DFT results

rhombohedral Ba3 O9 Rh2 (R-3c, No. 167); r2SCAN; valence-band hole effective mass within the ab plane: 19 m0; m*$_{h}$,∥c: 1.7 m0
monoclinic As4 Co3 Mn1 (P2/m, No. 10); r2SCAN; formation enthalpy: -0.2 eV per atom
rhombohedral Ba2 P1 Pt6 Zn1 (R-3m, No. 166); r2SCAN; ⟨V$_{Bader}$⟩(Ba): 25.4 Å³; ⟨V$_{Bader}$⟩(Pt): 22.3 Å³; ⟨V$_{Bader}$⟩(Zn): 13.3 Å³; ⟨V$_{Bader}$⟩(P): 13.3 Å³
trigonal CmCuZnP$_{2}$ (P3m1, No. 156); r2SCAN; per-atom curium 6d orbital population (occupied states): 2.3; per-atom curium 5f orbital population (occupied states): 7.1; centroid of the occupied Cm 5f PDOS (E$_{F}$ = 0): -3.87 eV; occupation n_3d per Cu atom: 9.7; occupied Cu 3d band center relative to the Fermi level: -3.43 eV; occupation n_3d per Zn atom: 10